Within r²SCAN, YNi2IrB [P4/mmm] is found to have a principal component of the electric field gradient at the yttrium site of 7.12 ×10²¹ V/m², an Y-site field-gradient asymmetry parameter of 0.00, a principal component of the electric field gradient at the nickel site of -2.02 ×10²¹ V/m², a Ni-site field-gradient asymmetry parameter of 0.54, a size of the Ni NMR quadrupolar coupling C_Q of 7.89 MHz and a highest nuclear quadrupole resonance frequency of nickel of 4.13 MHz.

Ti10Ge3As3 [P-62m] was studied in r²SCAN, where its volume per atom equals 16 Å³/atom.

BaRh2B2 [I4/mmm] was studied in r²SCAN, where its interband ε_2 at 3 eV equals 9.4 and its interband ε_2 at 5 eV equals 7.0.

Within r²SCAN+rVV10, Hg3Te2IBr [C2/m] is found to have a K/G of 2.66, a longitudinal sound velocity of 2.13 km s⁻¹, a speed of sound (transverse waves) of 1.06 km s⁻¹, a mean sound velocity v_m of 1.19 km s⁻¹, a Debye temp. of 111 K and a minimum lattice thermal conductivity κ_min of 0.23 W/m·K.

Within r²SCAN+rVV10, LiUI6 [C2] is found to have an E_above_hull of 7 meV/atom, a cohesive energy of 3.07 eV atom⁻¹, a crystal density of 5.27 g cm⁻³ and a formation enthalpy with spin-orbit coupling of -1.035 eV atom⁻¹.

chervetite (Pb2V2O7) was studied in r²SCAN, where its m* of holes at 3° from the c-axis equals 1.9 m₀ and its hole effective mass along b equals 5.1 m₀.

Within r²SCAN, Bi2MgTiO6 [P1] is found to have a formation energy from the elements of -2.2 eV atom⁻¹.

Within r²SCAN+rVV10, RbUSeS [R3m] is found to have a principal component of the electric field gradient at the sulfur site of -0.20 ×10²¹ V/m², a S-site field-gradient asymmetry parameter of 0.00, a size of the S NMR quadrupolar coupling C_Q of 0.329 MHz and a highest nuclear quadrupole resonance frequency of sulfur of 0.165 MHz.

HfCoNiCu [Pmmm] was studied in r²SCAN, where its principal component of the electric field gradient at the copper site equals -1.87 ×10²¹ V/m², its Cu-site field-gradient asymmetry parameter equals 0.91, its size of the Cu NMR quadrupolar coupling C_Q equals 9.93 MHz and its highest nuclear quadrupole resonance frequency of copper equals 5.61 MHz.

Within r²SCAN, LaCu8Zn4 [I4/mmm] is found to have a principal component of the electric field gradient at the lanthanum site of 5.26 ×10²¹ V/m², a La-site field-gradient asymmetry parameter of 0.00, a size of the La NMR quadrupolar coupling C_Q of 26.2 MHz, a highest nuclear quadrupole resonance frequency of lanthanum of 5.61 MHz, a principal component of the electric field gradient at the zinc site of -1.47 ×10²¹ V/m² and a Zn-site field-gradient asymmetry parameter of 0.40.

RbTlZnI4 [P21/m] was studied in r²SCAN+rVV10, where its average Bader volume per Rb atom equals 29.4 Å³, its average Bader volume per Tl atom equals 34.4 Å³, its average Bader volume per Zn atom equals 15.2 Å³ and its average Bader volume per I atom equals 50.6 Å³.

Within r²SCAN+U+rVV10, Ni(NH3)2C2O4 [C2/c] is found to have a principal component of the electric field gradient at the nitrogen site of -5.47 ×10²¹ V/m², a N-site field-gradient asymmetry parameter of 0.08, a size of the N NMR quadrupolar coupling C_Q of 2.70 MHz and a highest nuclear quadrupole resonance frequency of nitrogen of 2.08 MHz.